Calculated properties

Within r2SCAN+rVV10, the Cu(111)/ε-TaN-structured TaN(11−20) interface is found to have a work of separation W_sep of 2.04 J/m^2, a W_adh (upper limit 2 × metal surface energy) of 2.04 J/m^2, a Young's contact angle of 84.2 ° and a separation between the metal and substrate slabs of 1.98 Å.